Computed values

BeB2N2 (Pnnm)
functional: r2SCAN
heat of formation: -0.5 eV/atom

Mn3Sc4In6Al11O36 (P321)
functional: r2SCAN
heat of formation: -2.8 eV/atom

MgHf3Mo (P213)
functional: r2SCAN
heat of formation: 0.2 eV/atom

Zn2AlP5 (I-4)
functional: LAK
heat of formation: -0.4 eV/atom

Mg2RhH4 (Immm)
functional: r2SCAN
heat of formation: -0.4 eV/atom

MnInF3 (Pm-3m)
functional: r2SCAN+U
heat of formation: -2.5 eV/atom

BaIr2O5 (C2/m)
functional: r2SCAN
heat of formation: -1.5 eV/atom

Sr4NiO5 (R-3m)
functional: r2SCAN+U
heat of formation: -2.6 eV/atom

NiOs2O6 (R3)
functional: r2SCAN+U
heat of formation: -1.1 eV/atom

MnZrN2 (P3m1)
functional: r2SCAN
heat of formation: -1.3 eV/atom

CaYNiF7 (P63mc)
functional: r2SCAN+U
heat of formation: -3.6 eV/atom

Ca3TiOS4 (Pca21)
functional: r2SCAN
heat of formation: -2.3 eV/atom